{"formula": "amorphous phase of InGaZnO4 (270 K/ps quench)", "case": "O atom (bonded to 1 In, 1 Ga and 1 Zn; 2.79 Å from the defect) at interstitial H (charge -1; as H on metal; nearest metals Zn at 1.6 Å, In at 2.1 Å, Ga at 2.3 Å, Ga at 2.9 Å and Ga at 3.0 Å)", "xc": "LAK on r2SCAN geometries", "remark": "such values missed their lab check; a learned potential made the glass; usually not the lowest form at this charge", "¹⁷O NMR quadrupolar coupling parameter C_Q [MHz]": 3.58}